| Compound | Case | Theory | Remark | Core-level Mo 3d5/2 binding energy (from the Fermi level, calibrated to one measured line) [eV] | Core-level Mo 3d5/2 binding-energy shift (relative to the substrate's own line) [eV] | Initial-state part of the Mo 3d5/2 shift (relative to the substrate's own line) [eV] | Final-state (screening) part of the Mo 3d5/2 shift (relative to the substrate's own line) [eV] |
|---|---|---|---|---|---|---|---|
| bare Mo(110) | surface Mo atom (bonded to 10 Mo, and to Cl of the adsorbate; level with the adsorbate-free surface's top heavy atom; one of 6 alike) beside intact adsorbed WCl5, coverage 0.89 per nm² | r2SCAN ΔSCF on r2SCAN+rVV10 geometries | its lab check passed, but had no case like this; at best metastable, as a reacted form is lower | 227.71 | -0.18 | -0.02 | -0.16 |